Simulation summary

| Crystal | Case | Theory | Remark | Upper limit of log10 k∞ (k∞ in s⁻¹) at 200 °C | Upper limit of log10 k∞ (k∞ in s⁻¹) at 300 °C | Upper limit of log10 k∞ (k∞ in s⁻¹) at 400 °C |
|---|---|---|---|---|---|---|
| gas-phase reaction PdCp(allyl) → Pd(allyl) + Cp | - | a collision-limit estimate on r2SCAN-D4//PBE0-D3(BJ) | not checked against measurements | -14.6 | -8.4 | -4.1 |
| gas-phase reaction [GeMe2]2 → 2 GeMe2 | - | a collision-limit estimate on PBE0-D3(BJ) | not checked against measurements; a structure keeps a stray imaginary mode | 0.0 | 3.2 | 5.4 |
| gas-phase reaction W(CO)5(NMe3) → W(CO)4(NMe3) + CO | - | a collision-limit estimate on ωB97M(2)//PBE0-D3(BJ) | not checked against measurements | 0.4 | 3.7 | 6.0 |
| gas-phase reaction Ni(CO)3(thf) → Ni(CO)2(thf) + CO | thf: tetrahydrofuran | a collision-limit estimate on ωB97M(2)//PBE0-D3(BJ) | not checked against measurements | 3.4 | 5.9 | 7.7 |
| gas-phase reaction SiMe3(nBu) → SiMe3 + nBu | - | a collision-limit estimate on PBE0-D3(BJ) | not checked against measurements | -18.9 | -12.1 | -7.3 |
| gas-phase reaction RuCpMe(CO)2 → RuCp(CO)2 + Me | - | a collision-limit estimate on PBE0-D3(BJ) | not checked against measurements | -6.2 | -1.9 | 1.1 |
| gas-phase reaction BCl2(dmp) → BCl2 + dmp | dmp: 3-dimethylaminopropyl | a collision-limit estimate on CCSD(T)//PBE0-D3(BJ) | not checked against measurements | -37.1 | -26.8 | -19.6 |
| gas-phase reaction Ga(NMe2) → Ga + NMe2 | - | a collision-limit estimate on CCSD(T)//PBE0-D3(BJ) | not checked against measurements | -17.3 | -11.4 | -7.2 |
| gas-phase reaction GaH2F → GaH2 + F | - | a collision-limit estimate on ωB97M(2)//PBE0-D3(BJ) | not checked against measurements | -44.4 | -33.7 | -26.2 |
| gas-phase reaction Hf(NHtBu)(NMe2)3 → Hf(NMe2)3 + NHtBu | - | a collision-limit estimate on CCSD(T)//PBE0-D3(BJ) | not checked against measurements | -27.2 | -18.9 | -13.1 |
| gas-phase reaction La(guan)3 → La(guan)2 + guan | guan: N,N'-diisopropyl-2-dimethylamidoguanidinato | a collision-limit estimate on r2SCAN-D4//PBE0-D3(BJ) | not checked against measurements; the functionals disagree widely | -26.3 | -17.7 | -11.7 |
| gas-phase reaction TiCl → Ti + Cl | - | a collision-limit estimate on ωB97M(2)//PBE0-D3(BJ) | not checked against measurements; a ground state's spin is unsure | -31.1 | -23.1 | -17.5 |
| gas-phase reaction SiPh4 → SiPh3 + Ph | - | a collision-limit estimate on ωB97M-V//PBE0-D3(BJ) | not checked against measurements | -27.0 | -18.6 | -12.8 |
| gas-phase reaction ZnMe(CH2Ph) → ZnMe + CH2Ph | - | a collision-limit estimate on PBE0-D3(BJ) | not checked against measurements | -8.7 | -4.0 | -0.7 |
| gas-phase reaction CoCp(CO)2 → Co(CO)2 + Cp | - | a collision-limit estimate on r2SCAN-D4//PBE0-D3(BJ) | not checked against measurements | -20.8 | -13.8 | -8.8 |
| the gas-phase reaction SiMe3F → SiMe2F + Me | - | a collision-limit estimate on ωB97M-V//PBE0-D3(BJ) | not checked against measurements | -25.8 | -18.0 | -12.5 |